| formula | space group | method | result | experiment |
|---|---|---|---|---|
| MgP2 | P2_1/c | r2SCAN shifted to the HSE06 gap | refractive index in the long-wavelength limit 2.60; high-frequency dielectric constant 6.75; refractive index at 589 nm 2.74; long-wavelength birefringence 0.109; birefringence Δn at 589 nm 0.106; direct-transition absorption onset at α = 1 × 10⁴ cm⁻¹ 1.60 eV | - |
| Rb2SnS3 | C2/m | r2SCAN+rVV10 shifted to the HSE06 gap | refractive index in the long-wavelength limit 1.98; high-frequency dielectric constant 3.90; refractive index at 589 nm 2.05; long-wavelength birefringence 0.113; birefringence Δn at 589 nm 0.129; Abbe number V_d 16 | - |
| beta-calcium metaphosphate | - | r2SCAN shifted to the HSE06 gap | refractive index in the long-wavelength limit 1.60; high-frequency dielectric constant 2.54; refractive index at 589 nm 1.61; long-wavelength birefringence 0.008; birefringence Δn at 589 nm 0.008; Abbe number V_d 82 | refractive index 1.587 (β, at 589 nm, middle principal value) |
| RbLiPbS2 | C2/m | r2SCAN+rVV10 shifted to the HSE06 gap | refractive index in the long-wavelength limit 2.20; high-frequency dielectric constant 4.85; refractive index at 589 nm 2.35; long-wavelength birefringence 0.049; birefringence Δn at 589 nm 0.083; direct-transition absorption onset at α = 1 × 10⁴ cm⁻¹ 2.63 eV | - |
| ordered Mg0.25Hg0.75Te | I-42m | r2SCAN shifted to the HSE06 gap with spin–orbit coupling | refractive index in the long-wavelength limit 3.26; high-frequency dielectric constant 10.6; refractive index at 589 nm 3.69; long-wavelength birefringence 0.029; birefringence Δn at 589 nm 0.012; direct-transition absorption onset at α = 1 × 10⁴ cm⁻¹ 0.55 eV | - |
| Rb2Te5 | C2/m | r2SCAN+rVV10 shifted to the HSE06 gap | refractive index in the long-wavelength limit 3.42; high-frequency dielectric constant 11.7; refractive index at 589 nm 4.04; long-wavelength birefringence 0.856; birefringence Δn at 589 nm 2.758; direct-transition absorption onset at α = 1 × 10⁴ cm⁻¹ 1.23 eV | - |
| Rb6SbO5Cl | F-43m | r2SCAN+rVV10 shifted to the HSE06 gap | refractive index in the long-wavelength limit 1.62; high-frequency dielectric constant 2.61; refractive index at 589 nm 1.67; direct-transition absorption onset at α = 1 × 10⁴ cm⁻¹ 2.52 eV; theoretical E_onset − E_g 0.08 eV; direct-transition absorption onset at α = 10 × 10⁴ cm⁻¹ 4.28 eV | - |
| Ba2GeS5 | Cm | r2SCAN+rVV10 shifted to the HSE06 gap | refractive index in the long-wavelength limit 2.25; high-frequency dielectric constant 5.08; refractive index at 589 nm 2.37; long-wavelength birefringence 0.081; birefringence Δn at 589 nm 0.076; direct-transition absorption onset at α = 1 × 10⁴ cm⁻¹ 2.92 eV | - |
| OTeZr | P4/nmm | r2SCAN+rVV10 shifted to the HSE06 gap | refractive index in the long-wavelength limit 3.21; high-frequency dielectric constant 10.3; refractive index at 589 nm 3.98; long-wavelength birefringence 0.537; birefringence Δn at 589 nm 0.888; direct-transition absorption onset at α = 1 × 10⁴ cm⁻¹ 1.70 eV | - |
| BaS3SrZn | Pnma | r2SCAN+rVV10 shifted to the HSE06 gap | refractive index in the long-wavelength limit 2.23; high-frequency dielectric constant 4.96; refractive index at 589 nm 2.32; long-wavelength birefringence 0.011; birefringence Δn at 589 nm 0.014; Abbe number V_d 18 | - |
| Rb2Li14Pd3O14 | Immm | r2SCAN shifted to the HSE06 gap | refractive index in the long-wavelength limit 2.09; high-frequency dielectric constant 4.35; refractive index at 589 nm 2.20; long-wavelength birefringence 0.067; birefringence Δn at 589 nm 0.078; Abbe number V_d 11 | - |
| Na3PuSe6Y2 | C2/m | r2SCAN+rVV10 shifted to the HSE06 gap | refractive index in the long-wavelength limit 2.25; high-frequency dielectric constant 5.08; refractive index at 589 nm 2.36; long-wavelength birefringence 0.143; birefringence Δn at 589 nm 0.182; direct-transition absorption onset at α = 1 × 10⁴ cm⁻¹ 2.82 eV | - |
| CdMnAl4Se8 | P-4 | r2SCAN+rVV10 shifted to the HSE06 gap | refractive index in the long-wavelength limit 2.34; high-frequency dielectric constant 5.49; refractive index at 589 nm 2.46; long-wavelength birefringence 0.015; birefringence Δn at 589 nm 0.017; Abbe number V_d 16 | - |
| CuK4NaO2Se | P4/mmm | r2SCAN+rVV10 shifted to the HSE06 gap | refractive index in the long-wavelength limit 1.76; high-frequency dielectric constant 3.10; refractive index at 589 nm 1.83; long-wavelength birefringence 0.024; birefringence Δn at 589 nm 0.033; direct-transition absorption onset at α = 1 × 10⁴ cm⁻¹ 3.15 eV | - |
| Ba3S2Se | P-3m1 | r2SCAN+rVV10 shifted to the HSE06 gap | refractive index in the long-wavelength limit 2.13; high-frequency dielectric constant 4.54; refractive index at 589 nm 2.24; long-wavelength birefringence 0.002; birefringence Δn at 589 nm 0.001; Abbe number V_d 13 | - |
| As2CaNa2Zn | Pmc2_1 | r2SCAN shifted to the HSE06 gap | refractive index in the long-wavelength limit 3.01; high-frequency dielectric constant 9.09; refractive index at 589 nm 3.49; long-wavelength birefringence 0.096; birefringence Δn at 589 nm 0.229; direct-transition absorption onset at α = 1 × 10⁴ cm⁻¹ 1.08 eV | - |
| C2H3CuO2 | P2_1/m | r2SCAN+rVV10 shifted to the HSE06 gap | refractive index in the long-wavelength limit 1.80; high-frequency dielectric constant 3.25; refractive index at 589 nm 1.86; long-wavelength birefringence 0.159; birefringence Δn at 589 nm 0.174; Abbe number V_d 19 | - |
| CuKLa2Se4 | Cmcm | r2SCAN+rVV10 shifted to the HSE06 gap | refractive index in the long-wavelength limit 2.47; high-frequency dielectric constant 6.09; refractive index at 589 nm 2.69; long-wavelength birefringence 0.123; birefringence Δn at 589 nm 0.158; direct-transition absorption onset at α = 1 × 10⁴ cm⁻¹ 2.31 eV | - |
| Br6HgKRu | P312 | r2SCAN+rVV10 shifted to the HSE06 gap | refractive index in the long-wavelength limit 2.09; high-frequency dielectric constant 4.37; refractive index at 589 nm 2.21; long-wavelength birefringence 0.208; birefringence Δn at 589 nm 0.350; direct-transition absorption onset at α = 1 × 10⁴ cm⁻¹ 1.80 eV | - |
| CaP2SrZn | Cmc2_1 | r2SCAN shifted to the HSE06 gap | refractive index in the long-wavelength limit 2.83; high-frequency dielectric constant 8.04; refractive index at 589 nm 3.42; long-wavelength birefringence 0.095; birefringence Δn at 589 nm 0.032; direct-transition absorption onset at α = 1 × 10⁴ cm⁻¹ 1.90 eV | - |
| BaF8LiNp | I-4 | r2SCAN shifted to the HSE06 gap | refractive index in the long-wavelength limit 1.56; high-frequency dielectric constant 2.42; refractive index at 589 nm 1.58; long-wavelength birefringence 0.052; birefringence Δn at 589 nm 0.058; Abbe number V_d 38 | - |
| Br4KRh | C2/c | r2SCAN+rVV10 shifted to the HSE06 gap | refractive index in the long-wavelength limit 2.07; high-frequency dielectric constant 4.28; refractive index at 589 nm 2.21; long-wavelength birefringence 0.109; birefringence Δn at 589 nm 0.158; Abbe number V_d 8.5 | - |
| ordered Sc0.125Ga0.875N | Cm | r2SCAN shifted to the HSE06 gap | refractive index in the long-wavelength limit 2.27; high-frequency dielectric constant 5.14; refractive index at 589 nm 2.34; long-wavelength birefringence 0.018; birefringence Δn at 589 nm 0.021; Abbe number V_d 23 | - |
| P (phosphorus) | C2/m | r2SCAN+rVV10 shifted to the HSE06 gap | refractive index in the long-wavelength limit 2.49; high-frequency dielectric constant 6.18; refractive index at 589 nm 2.63; long-wavelength birefringence 0.054; birefringence Δn at 589 nm 0.070; Abbe number V_d 14 | P (black phosphorus, Cmce): size of the birefringence 0.245 (at 520 nm); P (yellow, I-43m): refractive index 2.1442 (at 589 nm, 298 K) |
| ZnCO3 (zinc carbonate) | Pnma | r2SCAN shifted to the HSE06 gap | refractive index in the long-wavelength limit 1.75; high-frequency dielectric constant 3.05; refractive index at 589 nm 1.77; long-wavelength birefringence 0.151; birefringence Δn at 589 nm 0.159; Abbe number V_d 58 | ZnCO3 (R-3c): refractive index 1.7; ZnCO3 (smithsonite, R-3c): size of the birefringence 0.23 (at 589 nm) |
| BaCaO8Ru2 | R-3 | r2SCAN shifted to the HSE06 gap | refractive index in the long-wavelength limit 2.09; high-frequency dielectric constant 4.39; refractive index at 589 nm 2.21; long-wavelength birefringence 0.039; birefringence Δn at 589 nm 0.015; direct-transition absorption onset at α = 1 × 10⁴ cm⁻¹ 2.64 eV | - |
| BiF6HgLi | P-31c | r2SCAN shifted to the HSE06 gap | refractive index in the long-wavelength limit 1.70; high-frequency dielectric constant 2.87; refractive index at 589 nm 1.73; long-wavelength birefringence 0.014; birefringence Δn at 589 nm 0.013; Abbe number V_d 31 | - |
| Cs2RbNbBr8 | P2/m | r2SCAN+rVV10 shifted to the HSE06 gap | refractive index in the long-wavelength limit 2.00; high-frequency dielectric constant 3.98; refractive index at 589 nm 1.86; long-wavelength birefringence 0.072; birefringence Δn at 589 nm 0.410; direct-transition absorption onset at α = 1 × 10⁴ cm⁻¹ 1.26 eV | - |
| Ag2EuS4Si | I222 | r2SCAN shifted to the HSE06 gap | refractive index in the long-wavelength limit 2.41; high-frequency dielectric constant 5.81; refractive index at 589 nm 2.61; long-wavelength birefringence 0.127; birefringence Δn at 589 nm 0.122; direct-transition absorption onset at α = 1 × 10⁴ cm⁻¹ 2.26 eV | - |
| AlO8RbSe2 | P-3 | r2SCAN shifted to the HSE06 gap | refractive index in the long-wavelength limit 1.64; high-frequency dielectric constant 2.70; refractive index at 589 nm 1.66; long-wavelength birefringence 0.011; birefringence Δn at 589 nm 0.013; Abbe number V_d 57 | - |
| Na3LiZnFeO6 | C2 | r2SCAN+U shifted to the HSE06 gap | refractive index in the long-wavelength limit 2.79; high-frequency dielectric constant 7.78; refractive index at 589 nm 2.42; long-wavelength birefringence 0.995; birefringence Δn at 589 nm 1.054; direct-transition absorption onset at α = 1 × 10⁴ cm⁻¹ 1.24 eV | - |
| LiTbTe2 | P-3m1 | r2SCAN+rVV10 shifted to the HSE06 gap | refractive index in the long-wavelength limit 2.85; high-frequency dielectric constant 8.10; refractive index at 589 nm 3.43; long-wavelength birefringence 0.116; birefringence Δn at 589 nm 0.311; direct-transition absorption onset at α = 1 × 10⁴ cm⁻¹ 2.30 eV | - |